We ran LAK on r2SCAN geometries on an O atom (bonded to 1 In, 1 Ga and 1 Zn; 3.62 Å from the defect) at an O vacancy (charge +2; the missing O was bonded to 2 In and 1 Ga; nearest metals In at 2.3 Å, Ga at 2.9 Å, In at 3.0 Å, Ga at 3.7 Å and Ga at 3.8 Å) in amorphous InGaZnO<sub>4</sub> (a-InGaZnO<sub>4</sub>) (remark: such values missed their lab check; a learned potential made the glass) and found that its ¹⁷O NMR quadrupolar coupling parameter C_Q is 5.35 MHz.
We ran HSE06 on r2SCAN geometries on an O atom (bonded to 1 In and 2 Ga; 3.44 Å from the defect) at interstitial H (charge -1; as a hydroxyl; nearest metals In at 2.6 Å, In at 2.8 Å, In at 2.9 Å, Ga at 3.0 Å and In at 3.1 Å) in non-crystalline In–Ga–Zn oxide with [In]:[Ga]:[Zn] = 2:2:1 (remark: such values missed their lab check; a learned potential made the glass; the structure isn't a minimum in HSE06; metals trap two of the electrons, and in HSE06 such forms are almost never as stable as charge +1; includes a lasting rearrangement of the glass) and found that its ¹⁷O NMR quadrupolar coupling parameter C_Q is 5.83 MHz.